{"formula": "CdMg2S2Se (100) surface", "sg": "Cmc2_1", "case": "film 18.5 angstroms in thickness", "xc": "PBEsol", "electron affinity (EA) [eV]": 3.75}
{"formula": "CuNb5 (101) surface", "sg": "P4/mmm", "case": "film 12.4 angstroms in thickness", "xc": "LDA", "DOS near E_F (about ±0.2 eV) [states/eV per atom]": 1.022}
{"formula": "Y4CuZn2Ga", "sg": "R-3m", "case": "(11-20) surface, 4.9 Å film", "xc": "HSE03", "remark": "doubtful: it includes the strain energy of another functional's geometry", "specific surface energy [J m⁻²]": 1.13}
{"formula": "Ga3CuTi3", "sg": "C2/m", "xc": "PBEsol", "average volume per atom [Å^3/atom]": 15.0}
{"formula": "Nb2MnGe", "sg": "Ama2", "xc": "r2SCAN", "remark": "doubtful: a missing or small moment may come from starting with too little spin, or none", "average volume per atom [Å^3/atom]": 15.1}
{"formula": "Ag3RbTe2", "sg": "C2/m", "xc": "rev-vdW-DF2", "remark": "doubtful: the gap is so narrow that the bands may be crossed or inverted", "theoretical E_g^dir [eV]": 0.177}
{"formula": "ordered PuSe0.75S0.25", "sg": "Pm-3m", "xc": "PBEsol", "formation energy [eV/atom]": -1.75}
{"formula": "TbCo2B2", "sg": "I4/mmm", "case": "(100) surface, 3.5 Å film", "xc": "PBEsol", "remark": "not the ground state", "average nearest-neighbor distance [Å]": 2.034, "film thickness t from the outermost nuclear positions [Å]": 2.572, "shortest interatomic distance [Å]": 1.797}
{"formula": "PdRuP (110) surface", "sg": "F-43m", "case": "film 7.8 angstroms in thickness", "xc": "HSE06", "DOS near E_F (about ±0.2 eV) [states/eV per atom]": 0.302}
{"formula": "FeCo2Ni", "sg": "R3m", "case": "Ga substituting for Ni, 25% Ga", "xc": "r2SCAN", "DOS near E_F (about ±0.4 eV) [states/eV per atom]": 0.750, "spin polarization near the Fermi level [%]": -60.16, "M_tot per cell [μB]": 26.43, "maximum local spin moment [μB]": 2.778}
{"formula": "TiMo2", "sg": "P-3m1", "case": "(10-10) surface, 7.6 Å film", "xc": "HSE03", "remark": "doubtful: it includes the strain energy of another functional's geometry", "specific surface energy [J m⁻²]": 2.95}
{"formula": "CdCuLaAs2", "sg": "P3m1", "case": "Mg-on-Cu substitution (Mg_Cu), 1 of 6 replaced", "xc": "PBEsol", "substitution energy [eV]": -0.71}